Computed values

[r2SCAN+rVV10] MoCuTeO6 [P-42_1m]: volume = 12.8 Å³ per atom
[r2SCAN] NpAg3Se4 [C2/m]: volume = 23.0 Å³ per atom